Computed values

HSE gives LaCoP in I4₁md ((001) biaxial strain, ε = -1.6%) a lowest Γ-point phonon frequency excluding acoustic modes (imaginary reported as negative) of 87.63 1/cm.
PET-MAD-S 1.6+D3(BJ) (machine-learned potential) predicts that InSe in C2/m (ε_biax = +1.5% in the (100) plane, all other strains zero) (remark: doubtful: it relaxed to a cell whose proportions differ from the given one's by over 8%) has a lowest Γ-point phonon frequency excluding acoustic modes (imaginary reported as negative) of 59.88 1/cm.
r²SCAN predicts that L12 TaRh₃ (+6.75% shear deformation between [110] and [001]) has a lowest Γ-point phonon frequency excluding acoustic modes (imaginary reported as negative) of 95.18 1/cm.
HSE predicts that In₆N₂P₃As in P3m1 has a lowest Γ-point phonon frequency excluding acoustic modes (imaginary reported as negative) of 30.51 1/cm.
HISS gives HfPt in P4/nmm a lowest Γ-point phonon frequency excluding acoustic modes (imaginary reported as negative) of 65.55 1/cm.
r²SCAN gives WSi₂C₃ in Imm2 a lowest Γ-point phonon frequency excluding acoustic modes (imaginary reported as negative) of 181.1 1/cm.
r²SCAN predicts that Ba2Ag2SeTeCl2 in P4mm has a lowest Γ-point phonon frequency excluding acoustic modes (imaginary reported as negative) of 16.36 1/cm.
rVV10 gives LuH₂Cl in R-3m (in the LuH₂Br lattice) a lowest Γ-point phonon frequency excluding acoustic modes (imaginary reported as negative) of 46.01 1/cm.
vdW-DF3-opt2 predicts that Pb2TeBr2 in R-3m has a lowest Γ-point phonon frequency excluding acoustic modes (imaginary reported as negative) of 41.55 1/cm.
MACE-MPA-0 (machine-learned potential) predicts that CaMgS₂O₈ in P-3m1 has a lowest Γ-point phonon frequency excluding acoustic modes (imaginary reported as negative) of -73.16 1/cm.
r²SCAN gives RuGaGe in F-43m a lowest Γ-point phonon frequency excluding acoustic modes (imaginary reported as negative) of 175.1 1/cm.
GGA-PBEsol predicts that SrCa₂F₆ in P-31m (ε_biax = +1.6% in the (0001) plane, all other strains zero) has a lowest Γ-point phonon frequency excluding acoustic modes (imaginary reported as negative) of 85.31 1/cm.
MACE-MPA-0 (machine-learned potential) predicts that TiNb₂Mo₃ in Cmm2 ((100) biaxial strain, ε = +3.6%) has a lowest Γ-point phonon frequency excluding acoustic modes (imaginary reported as negative) of 51.52 1/cm.
HSE06+D3(BJ) predicts that MgPt₃S₈ in R-3m has a lowest Γ-point phonon frequency excluding acoustic modes (imaginary reported as negative) of 81.48 1/cm.
GGA-PBEsol predicts that BaSiF6 in R-3m (+3% uniaxial strain along [0001], other dimensions held) has a lowest Γ-point phonon frequency excluding acoustic modes (imaginary reported as negative) of 32.63 1/cm.
GGA-PBEsol predicts that Ga₅Al₂P₃Sb₄ in R3m (at a pressure of 3 GPa) has a lowest Γ-point phonon frequency excluding acoustic modes (imaginary reported as negative) of 27.89 1/cm.
GGA-PBEsol predicts that Ta₂MoIr in P4/mmm (remark: doubtful: differences from other cells or methods may come from unequal k-meshes, smearings or other settings) has a lowest Γ-point phonon frequency excluding acoustic modes (imaginary reported as negative) of 107.2 1/cm.
PET-OMat-S (machine-learned potential) gives Fe₂Pd₃Ni in C2/m a lowest Γ-point phonon frequency excluding acoustic modes (imaginary reported as negative) of 121.2 1/cm.
PET-OMAD-S (machine-learned potential) predicts that anatase TiO₂ in I4₁/amd (+1.6% strain along [001], no Poisson relaxation) has a lowest Γ-point phonon frequency excluding acoustic modes (imaginary reported as negative) of 120.3 1/cm.
PET-OMat-S+D3(BJ) (machine-learned potential) gives KRbNa₂Se₂ in P4mm a lowest Γ-point phonon frequency excluding acoustic modes (imaginary reported as negative) of 69.63 1/cm, a direction-averaged lattice contribution to the thermal conductivity at 300 K of 1.558 W/mK, a phonon thermal conductivity κph in the plane normal to c at 300 K of 1.774 W/mK, a lattice thermal conductivity parallel to c (300 K) of 1.126 W/mK and a Tr(κL)/3 at 300 K with zero isotopic mass variance of 1.568 W/mK.
GGA-PBEsol gives SrLaIr2P2 in P-3m1 a lowest Γ-point phonon frequency excluding acoustic modes (imaginary reported as negative) of 59.73 1/cm.
HSE gives LiSc2TaO6 in R3 (+1.5% biaxial strain in the (0001) plane) a lowest Γ-point phonon frequency excluding acoustic modes (imaginary reported as negative) of 152.5 1/cm.
HSE predicts that Li₂CsCl₃ in Immm has a lowest Γ-point phonon frequency excluding acoustic modes (imaginary reported as negative) of -64.93 1/cm.
GGA-PBEsol gives Nb₂Pt₃ in I4/mmm (in the Hf₂Pt₃ lattice) a lowest Γ-point phonon frequency excluding acoustic modes (imaginary reported as negative) of 27.35 1/cm.
PBEsol+U gives NiSnF6 in R-3 (at 2.5 GPa) a lowest Γ-point phonon frequency excluding acoustic modes (imaginary reported as negative) of 142.3 1/cm.
r²SCAN gives CsSnO6I in P312 a lowest Γ-point phonon frequency excluding acoustic modes (imaginary reported as negative) of 53.91 1/cm.
HSE06+D3(BJ) predicts that Y₃Ge₂ in R-3m has a lowest Γ-point phonon frequency excluding acoustic modes (imaginary reported as negative) of 72.39 1/cm.
r2SCAN+D3(BJ) predicts that 1T-HfS2 in P-3m1 has a lowest Γ-point phonon frequency excluding acoustic modes (imaginary reported as negative) of 159.4 1/cm, a direction-averaged lattice contribution to the thermal conductivity at 300 K of 13.96 W/mK, a phonon thermal conductivity κph in the plane normal to c at 300 K of 19.61 W/mK, a lattice thermal conductivity parallel to c (300 K) of 2.656 W/mK and a Tr(κL)/3 at 300 K with zero isotopic mass variance of 14.06 W/mK.
r²SCAN gives SrRuCdH₆ in Cm a lowest Γ-point phonon frequency excluding acoustic modes (imaginary reported as negative) of 95.56 1/cm, an average high-frequency dielectric constant of 4.882 and a n∞ (orientational average) of 2.209.
r²SCAN gives Mg₄LaCd in P4/mmm a lowest Γ-point phonon frequency excluding acoustic modes (imaginary reported as negative) of 65.71 1/cm.
SevenNet-l3i5 (machine-learned potential) predicts that NiIn₂ in Fm-3m ((001) biaxial strain, ε = +2%) has a lowest Γ-point phonon frequency excluding acoustic modes (imaginary reported as negative) of 104.0 1/cm.
GGA-PBEsol predicts that CaVZnF6 in P312 (+3.6% biaxial strain in the (0001) plane) has a lowest Γ-point phonon frequency excluding acoustic modes (imaginary reported as negative) of 104.6 1/cm.